First-principles data

* ordered Ga0.5Al0.5P (#160): PBEsol C33 170.1 GPa, C44 43.16 GPa, Poisson's ratio (Hill) 0.260, theoretical Vickers hardness (Hv, empirical model) 7.401 GPa, longitudinal wave velocity of the polycrystalline aggregate 6.828 km/s, transverse wave speed cT in a polycrystalline solid 3.887 km/s
* tin disulfide, 2D form, +1% uniaxial strain along the shortest lattice vector: PBEsol0 calculated energy band gap 3.0 eV
* ordered Ga0.625Al0.375N (#156), ε_[1-100] = -1%, uniaxial: PBEsol strain averaged over the two transverse directions 0.249 %
* tantalum diselenide (#166): rev-vdW-DF2 (remark: doubtful: it includes the strain energy of another functional's geometry) heat of formation -0.8 eV/atom